Calculated properties

According to r2SCAN, near-interface regular Zn–O bond, a-HfO2 on a-InGaZn4O7 (0.2 Å into the amorphous HfO2 from interface 1, total charge 0, reaction: Zn-O + H2 → Zn-H + H-O) (remark: one path at one site in one model; an end point may not be fully relaxed; the reactants have a lower arrangement; only H's modes are counted; not checked against measurements) has a zero-point energy of the transition state minus that of the reactant state, with hydrogen of -0.079 eV, a ZPE correction to Ea,fwd with D in place of H of -0.056 eV, a zero-point correction to the reverse barrier with hydrogen of -0.091 eV, a ΔZPE‡_rev (D) of -0.064 eV, a zero-point energy correction to the reaction energy, with hydrogen of 0.012 eV and a ΔE_ZPE (reaction, D) of 0.008 eV.
According to r2SCAN, a Si_3≡Si• centre near the interface of SiO2 on Si0.75Ge0.25(001) strained to Si (0.8 Å into the Si0.75Ge0.25 from interface 2, total charge 0, reaction: Si-H → H in one of that atom's back bonds) (remark: one path at one site in one model; only H's modes are counted; the same calculation in HSE06 missed its lab check) has a zero-point energy of the transition state minus that of the reactant state, with hydrogen of -0.057 eV, a ZPE correction to Ea,fwd with D in place of H of -0.041 eV, a zero-point correction to the reverse barrier with hydrogen of -0.033 eV, a ΔZPE‡_rev (D) of -0.024 eV, a zero-point energy correction to the reaction energy, with hydrogen of -0.024 eV and a ΔE_ZPE (reaction, D) of -0.017 eV.